DFT results

According to r2SCAN, Lu₃Pd₂Ga₉ (Immm) has a CIELAB lightness L* of 83, a redness (a*) of -1, a CIELAB b* of 3 and a CIELAB chroma C* of 3.